With r2SCAN+rVV10, we obtain for one Ar atom on free-standing monolayer 1H-WSe$_2$ with two Se vacancies, one in each face and as close as they can be (in its physisorption well) a separation from the middle plane of the host sheet of 4.15 angstrom, a lateral distance from the defect center of 0.01 angstrom, a Bader charge q on the Ar atom of -0.02 e, a minimum Ar(guest)–Se(sheet) distance of 4.02 angstrom, a minimum Ar(guest)–W(sheet) distance of 4.45 angstrom and a largest sheet-atom displacement of 0.00 angstrom.
With r2SCAN+rVV10, we obtain for one Se atom on isolated single-layer h-BN with a tetravacancy of one N and its three neighbours, functionalized with 6 H atoms, one on each rim atom (where it lands) a separation from the middle plane of the host sheet of 2.16 angstrom, a Bader charge q on the Se atom of -0.23 e, a Se magnetic moment integrated in the PAW sphere of 0.00 Bohr magnetons, a minimum Se(guest)–N(sheet) distance of 2.03 angstrom, a largest sheet-atom displacement of 0.63 angstrom and a total spin magnetic moment of 0.00 Bohr magnetons.
With r2SCAN+rVV10, we obtain for atomic silicon (one atom) on free-standing perfect graphene (where it lands) a separation from the middle plane of the host sheet of 2.23 angstrom, a Bader charge q on the Si atom of 0.34 e, a Si magnetic moment integrated in the PAW sphere of 0.44 Bohr magnetons, a minimum Si(guest)–C(sheet) distance of 2.25 angstrom, a largest sheet-atom displacement of 0.21 angstrom and a total spin magnetic moment of 2 Bohr magnetons.
With r2SCAN+rVV10, we obtain for lone iridium atom on a free-standing one-layer 1T-PtSe$_2$ membrane with two Se vacancies, one in each face and as near each other as possible (at its deepest site) (remark: a lower state that displaces an atom of the sheet isn't counted) a magnitude of z relative to the sheet midplane of 0.78 angstrom, an Ir Bader charge of 0.16 e, a Hirshfeld magnetic moment of Ir of 0.04 Bohr magnetons, a total magnetic moment of 1 Bohr magnetons, a minimum Ir–Se distance of 2.34 angstrom and a minimum Ir–Pt distance of 2.68 angstrom.
Calculations on lone Sc adatom on a suspended h-BN sheet, one layer thick, with a tetravacancy of one N and its three neighbours, its 6 edge atoms replaced by O (where it lands) with r2SCAN+rVV10 (remark: this method missed its lab check) yield a magnitude of z relative to the sheet midplane of 0.25 angstrom.
With r2SCAN+rVV10, we obtain for lone calcium atom on a free-standing one-layer 1T-PtSe$_2$ membrane with two Se vacancies, one in each face and as near each other as possible (at the transition state for passing through) a magnitude of z relative to the sheet midplane of 0.00 angstrom, a Ca Bader charge of 1.42 e, a Hirshfeld magnetic moment of Ca of 0.00 Bohr magnetons, a total magnetic moment of 0.0 Bohr magnetons, a minimum Ca–Pt distance of 2.61 angstrom and a minimum Ca–Se distance of 3.11 angstrom.